non-crystalline In–Ga–Zn oxide with [In]:[Ga]:[Zn] = 1:3:6, O atom (bonded to 2 Ga and 2 Zn; 2.53 Å from the defect) at interstitial H (charge +1; as a hydroxyl; nearest metals Zn at 2.4 Å, Ga at 2.4 Å, Ga at 2.5 Å, Ga at 2.5 Å and Zn at 2.6 Å)
functional: LAK on r²SCAN geometries
remark: such values missed their lab check; a learned potential made the glass; includes a lasting rearrangement of the glass
¹⁷O quadrupolar coupling constant C_Q: 2.67 MHz

amorphous Ga-Zn oxide (Ga:Zn = 2:1), O atom (bonded to 1 Ga and 2 Zn; 3.07 Å from the defect) at an O vacancy holding one H (charge +1; as H on metal; the missing O was bonded to 2 Ga and 1 Zn; nearest metals Ga at 1.8 Å, Zn at 2.0 Å, Ga at 2.5 Å, Zn at 3.1 Å and Ga at 3.3 Å)
functional: LAK on r²SCAN geometries
remark: such values missed their lab check; a learned potential made the glass
¹⁷O quadrupolar coupling constant C_Q: 4.89 MHz

amorphous InGaZnO4 of low density (4.75 g/cm³), O atom (bonded to 1 In, 1 Ga and 1 Zn; 3.20 Å from the defect) at interstitial H (charge +1; as a hydroxyl; nearest metals Ga at 2.5 Å, Ga at 2.5 Å, Zn at 2.6 Å, In at 2.9 Å and In at 3.2 Å)
functional: HSE06 on r²SCAN geometries
remark: such values missed their lab check; a learned potential made the glass; the structure isn't a minimum in HSE06
¹⁷O quadrupolar coupling constant C_Q: 4.77 MHz

non-crystalline In–Ga–Zn oxide with [In]:[Ga]:[Zn] = 10:1:1, O atom (bonded to 4 In; 3.76 Å from the defect) at interstitial H (charge -1; as a hydroxyl; nearest metals In at 2.6 Å, Zn at 2.6 Å, In at 2.7 Å, In at 2.8 Å and Zn at 2.9 Å)
functional: r2SCAN
remark: such values missed their lab check; a learned potential made the glass; it may ionize in a larger cell; metals trap two of the electrons, and in HSE06 such forms are almost never as stable as charge +1
¹⁷O quadrupolar coupling constant C_Q: 1.76 MHz
quadrupolar asymmetry: 0.70